DFT results

crystal, functional, remark, shortest Re–S interatomic distance at charge -1 [Å], Bader charge of Re for the defect in charge state -1 [e]
Re_Mo with an adjacent S vacancy in freestanding single-layer 2H-MoS2, HSE, "such sites, shapes and spins missed their lab check", 2.33, 0.82